1. amorphous InGaZnO4, In atom (neighbours O at 2.01, 2.07, 2.12, 2.18 and 2.44 Å; nearest metal Zn at 3.00 Å; 4.78 Å from the defect) at an O vacancy (charge +1; the missing O was bonded to 2 In and 1 Zn; nearest metals In at 1.9 Å, In at 2.2 Å, Zn at 2.5 Å, Ga at 3.4 Å and Ga at 3.6 Å): LAK on r2SCAN geometries (remark: not checked against measurements; a learned potential made the glass; the isotropic part lacks core polarization; this form is never the stable one in HSE06) isotropic ¹¹⁵In hyperfine coupling 29.5 MHz, principal ¹¹⁵In hyperfine value (smallest in size) 28.8 MHz, principal ¹¹⁵In hyperfine value (middle in size) 29.4 MHz, principal ¹¹⁵In hyperfine value (largest in size) 30.1 MHz